Computed values

crystal; space group; method; result
monoclinic Ba₂BiPaO₆; P2₁/c; hybrid DFT (HSE06); "calculated lowest direct bandgap 4.13 eV; calculated band gap with SOC 3.37 eV; volumetric mass density 7.78 g/cc"
cubic ZnAs₂N₄; Fd3̄m; DFT (r2SCAN); calculated lowest direct bandgap 2.15 eV
trigonal SrMgBiH; P3̄m1; hybrid DFT (HSE06); calculated lowest direct bandgap 1.68 eV
K2SnSe3; Cmc21; r2SCAN+rVV10; calculated lowest direct bandgap 1.17 eV
orthorhombic SrSb₂O₂(CO₃)₂; Ccc2; hybrid DFT (HSE06); "calculated lowest direct bandgap 4.42 eV; calculated band gap with SOC 4.19 eV"
cubic Cs₂AgGaF₆; Fm3̄m; hybrid DFT (HSE06); calculated lowest direct bandgap 4.88 eV
spinel HgAl₂S₄; -; hybrid DFT (HSE06); "calculated lowest direct bandgap 2.37 eV; calculated band gap with SOC 2.33 eV"
orthorhombic Cu₃In₇Sn₂S₁₆; Pmm2; hybrid DFT (HSE06); calculated lowest direct bandgap 1.35 eV
Si2TeO7; P-1; hybrid DFT (HSE06); calculated lowest direct bandgap 5.24 eV
orthorhombic Ca₄NF₅; Immm; hybrid DFT (HSE06); calculated lowest direct bandgap 3.60 eV
tetragonal Na₂SrTa₂O₇; I4/mmm; hybrid DFT (HSE06); calculated lowest direct bandgap 4.08 eV
monoclinic LiHgB₃O₆; C2/m; hybrid DFT (HSE06); "calculated lowest direct bandgap 4.95 eV; calculated band gap with SOC 4.77 eV; volumetric mass density 3.50 g/cc; decomposition energy (negative if stable) 48 meV atom⁻¹"
monoclinic ZnPO₃I; P2₁; hybrid DFT (HSE06); calculated lowest direct bandgap 4.54 eV
CsTlTe2; I-4m2; hybrid DFT (HSE06); calculated lowest direct bandgap 0.73 eV
NaAcS2; P3m1; hybrid DFT (HSE06); calculated lowest direct bandgap 3.78 eV
tetragonal Tl₂BaF₄; I4/mmm; hybrid DFT (HSE06); calculated lowest direct bandgap 4.86 eV